{"compound": "Zr2InC MAX phase", "space_group": "P63/mmc", "system": "neutral In vacancy, pure-element reservoirs, 32-atom supercell", "method": "DFT (PBEsol)", "formation energy [eV]": 2.75}
{"compound": "Hf3ZrC4", "space_group": "Cmmm", "system": "neutral Zr vacancy, pure-element reservoirs, 32-atom supercell", "method": "vdW-DF-C09", "remark": "doubtful: it includes the strain energy of another functional's geometry", "formation energy [eV]": 9.64}
{"compound": "Ga4C3", "space_group": "R-3m", "system": "neutral C vacancy (4-fold site), 28-atom supercell, C-rich conditions", "method": "PBE+D3(BJ)", "remark": "doubtful: it includes the strain energy of another functional's geometry", "formation energy [eV]": 0.66}
{"compound": "TaNb2CN2", "space_group": "Immm", "system": "neutral C vacancy, pure-element reservoirs, 30-atom supercell", "method": "DFT (PBEsol)", "formation energy [eV]": 0.52}
{"compound": "Cd2Sb2Te5", "space_group": "P-3m1", "system": "neutral Sb vacancy, pure-element reservoirs, 36-atom supercell", "method": "PBE+D3(BJ)", "formation energy [eV]": 1.72}
{"compound": "BaPd2As2", "space_group": "P4/mmm", "system": "neutral Pd vacancy, pure-element reservoirs, 30-atom supercell", "method": "r2SCAN meta-GGA", "formation energy [eV]": 0.79}
{"compound": "Ga4Te3Se", "space_group": "P3m1", "system": "neutral Ga vacancy (site 2 of 4), pure-element reservoirs, 32-atom supercell", "method": "r²SCAN+D3(BJ)", "formation energy [eV]": 2.20}
{"compound": "WMoN2", "space_group": "P3m1", "system": "neutral W vacancy (site 1 of 2), pure-element reservoirs, 32-atom supercell", "method": "revTPSS", "remark": "doubtful: it includes the strain energy of another functional's geometry", "formation energy [eV]": 0.60}
{"compound": "TiMoCo6", "space_group": "P-6m2", "system": "neutral H interstitial, pure-element reservoirs, 24-atom supercell", "method": "r2SCAN meta-GGA", "formation energy [eV]": 0.06}
{"compound": "BiSb3S2Te4", "space_group": "P1", "system": "neutral Te antisite on the Sb site (site 2 of 3), pure-element reservoirs, 30-atom supercell", "method": "DFT-LDA", "formation energy [eV]": 0.81}
{"compound": "GaAl2Sb3", "space_group": "P3m1", "system": "neutral Al vacancy (site 2 of 2), pure-element reservoirs, 24-atom supercell", "method": "DFT-LDA", "remark": "doubtful: it includes the strain energy of another functional's geometry", "formation energy [eV]": 2.55}
{"compound": "Mo2CuNiAl8", "space_group": "P4/mmm", "system": "neutral Mo vacancy (next to 8 Al and 2 Ni), pure-element reservoirs, 24-atom supercell", "method": "PET-OMat-S (machine-learned potential)", "formation energy [eV]": 2.91}
{"compound": "GaInN2", "space_group": "P3m1", "system": "neutral In vacancy, pure-element reservoirs, 36-atom supercell", "method": "r2SCAN meta-GGA", "formation energy [eV]": 6.07}
{"compound": "HfNb2CN2", "space_group": "P-3m1", "system": "neutral Nb antisite on the Hf site, pure-element reservoirs, 24-atom supercell", "method": "DFT (PBEsol)", "formation energy [eV]": 1.54}
{"compound": "CoNiB2", "space_group": "Amm2", "system": "neutral Co vacancy, pure-element reservoirs, 24-atom supercell", "method": "DFT (PBE)", "formation energy [eV]": 1.67}
{"compound": "InGa2As3", "space_group": "Cm", "system": "neutral As vacancy (next to 3 Ga and 1 In), pure-element reservoirs, 30-atom supercell", "method": "PW91", "remark": "doubtful: it includes the strain energy of another functional's geometry", "formation energy [eV]": 2.30}
{"compound": "InGaSSe", "space_group": "R3m", "system": "neutral S vacancy, pure-element reservoirs, 28-atom supercell", "method": "PBE+D3(BJ)", "formation energy [eV]": 3.35}
{"compound": "Hf2Zr2CN3", "space_group": "R-3m", "system": "neutral C vacancy, pure-element reservoirs, 32-atom supercell", "method": "r2SCAN meta-GGA", "remark": "doubtful", "formation energy [eV]": 2.61}
{"compound": "SnGe5", "space_group": "P3m1", "system": "neutral Sn vacancy, 24-atom supercell, Ge-rich conditions", "method": "DFT (PBE)", "formation energy [eV]": 2.23}
{"compound": "CdZn4Se5", "space_group": "Cm", "system": "neutral Cd antisite on the Zn site (site 2 of 4), pure-element reservoirs, 30-atom supercell", "method": "PBE+D3(BJ)", "remark": "doubtful: it includes the strain energy of another functional's geometry", "formation energy [eV]": 0.35}
{"compound": "Fe3P", "space_group": "I-4", "system": "neutral P-on-Fe antisite (next to 12 Fe and 2 P), 32-atom cell, Fe-rich", "method": "PET-OMat-S (machine-learned potential)", "formation energy [eV]": 1.76}
{"compound": "HfNbC2", "space_group": "R-3m", "system": "neutral O interstitial, pure-element reservoirs, 28-atom supercell", "method": "DFT (PBEsol)", "formation energy [eV]": 1.22}
{"compound": "Si2CGe", "space_group": "P3m1", "system": "neutral Li interstitial, 32-atom cell, from the pure elements", "method": "DFT (PBE)", "formation energy [eV]": 0.84}
{"compound": "InGa3Al2N6", "space_group": "Cm", "system": "neutral N self-interstitial, pure-element reservoirs, 24-atom supercell", "method": "MACE-MPA-0 (machine-learned potential)", "formation energy [eV]": 3.27}
{"compound": "Ga3PAs2", "space_group": "P3m1", "system": "neutral As interstitial, 36-atom cell, from the pure elements", "method": "MS2", "remark": "doubtful: it includes the strain energy of another functional's geometry", "formation energy [eV]": 2.81}
{"compound": "GaAl2B3N6", "space_group": "Cm", "system": "neutral Al vacancy (4-fold site), 36-atom cell, from the pure elements", "method": "SevenNet-0 (machine-learned potential)", "remark": "doubtful: it includes the strain energy of another functional's geometry", "formation energy [eV]": 5.20}
{"compound": "marcasite-type ruthenium diantimonide", "system": "neutral Sb vacancy, Sb-rich chemical potentials, 24 atoms per supercell, biaxial ε∥ = -2.4% in (001)", "method": "DFT (PBE)", "formation energy [eV]": 2.90}
{"compound": "Zr3TiC4", "space_group": "Pm-3m", "system": "neutral Ti vacancy, 32-atom cell, from the pure elements", "method": "r2SCAN meta-GGA", "formation energy [eV]": 8.25}
{"compound": "HfNbSnS6", "space_group": "P3m1", "system": "neutral S vacancy (site 1 of 6), 36-atom cell, from the pure elements", "method": "PBE+D3(BJ)", "formation energy [eV]": 1.83}
{"compound": "Sn3GeO8", "space_group": "Immm", "system": "neutral O vacancy (site 1 of 3), pure-element reservoirs, 24-atom supercell", "method": "r2SCAN meta-GGA", "remark": "doubtful: it includes the strain energy of another functional's geometry", "formation energy [eV]": 4.43}
{"compound": "Mg3Zn5O8", "space_group": "Pm", "system": "neutral Mg vacancy (site 3 of 3), pure-element reservoirs, 32-atom supercell", "method": "MACE-MPA-0 (machine-learned potential)", "formation energy [eV]": 6.73}
{"compound": "NaYPd10", "space_group": "P6/mmm", "system": "neutral Pd vacancy (8-fold site), pure-element reservoirs, 36-atom supercell", "method": "DFT (PBEsol)", "formation energy [eV]": 1.33}